First-principles data

Within r2SCAN, Pb3Zn3(TeO6)(PO4)2 (P321) is found to have a highest electromechanical coupling k² in the thickness-shear mode of 4.3 %, a largest thin-film piezoelectric coefficient e31,f of 0.88 C m⁻² and a maximum energy harvesting figure of merit of 3.9 GPa.

Within r2SCAN, orthorhombic BiMnS2Cl (Pnma) (300 K) is found to have an a-axis lattice thermal conductivity of a single 100 nm grain of 0.93 W m-1 K-1, a b-axis κph within one 100 nm crystallite of 1.7 W m-1 K-1 and a lattice thermal conductivity along the c axis within a single 100 nm grain of 0.64 W m-1 K-1.

Ca5Ga6O14 (Cmc21) was studied in r2SCAN, where its largest phonon frequency in the Brillouin zone equals 802 cm-1, its maximum longitudinal phonon frequency at the Gamma point equals 802 cm-1, its average phonon wavenumber equals 350 cm-1, its Debye temp. (from avg. phonon frequency) equals 671 K, its widest phononic band gap equals 24 cm-1 and its vibrational energy at 0 K equals 65.0 meV/atom.

orthorhombic GdY7O12 (I212121) was studied in r2SCAN, where its largest phonon frequency in the Brillouin zone equals 608 cm-1, its maximum longitudinal phonon frequency at the Gamma point equals 605 cm-1, its average phonon wavenumber equals 316 cm-1, its Debye temp. (from avg. phonon frequency) equals 607 K, its widest phononic band gap equals 32 cm-1 and its vibrational energy at 0 K equals 58.8 meV/atom.

orthorhombic SrGe6N8 (Imm2) was studied in r2SCAN, where its calculated energy gap of the non-polar reference equals 1.71 eV.

rhombohedral CdGa4Sb4Se (R3m) was studied in r2SCAN+rVV10, where its % change in a per 1% change in cell volume equals 0.34 and its percent expansion of the c axis for 1% volume expansion equals 0.32.

Within r2SCAN, trigonal Cu2InGaO4 (P-3m1) is found to have a V/N of 12 Å³ per atom.

NiAs-type PdSb was studied in r2SCAN, where its unscreened plasma frequency equals 6.8 eV, its rms electron speed at EF equals 0.94 ×10⁶ m/s, its logarithmic moment ωln of the Eliashberg function equals 9.1 meV, its λ-weighted rms phonon frequency √⟨ω²⟩ equals 11 meV, its Eliashberg function moment 2∫ω α²F(ω) dω equals 69 meV² and its phonon energy at which the cumulative electron-phonon coupling λ(ω) reaches half its total equals 8.1 meV.

SrLaAsTe (R3m) (at 300 K) was studied in r2SCAN+rVV10, where its κph ∥ a equals 6.9 W m-1 K-1, its phonon thermal conductivity along b equals 6.9 W m-1 K-1 and its κL along c equals 6.2 W m-1 K-1.

tetragonal BaMnSbF (P4/nmm) was studied in PBEsol+U, where its highest longitudinal-optic (LO) polar mode frequency equals 310 cm-1.

monoclinic V3S4 (C2/m) (600 K) was studied in r2SCAN, where its cubic anharmonicity of the forces at classical thermal amplitudes as a percentage of the harmonic term equals 23, its percent 4-phonon contribution to τ⁻¹ of heat-carrying phonons equals 8 and its 100 × κC/(κP + κC) equals 3.

orthorhombic SmCoGe2 (Cmcm) was studied in r2SCAN, where its largest phonon frequency in the Brillouin zone equals 310 cm-1, its average phonon wavenumber equals 160 cm-1, its Debye temp. (from avg. phonon frequency) equals 307 K, its widest phononic band gap equals 12 cm-1, its vibrational energy at 0 K equals 29.8 meV/atom and its cV(298 K) equals 0.266 J/(g K).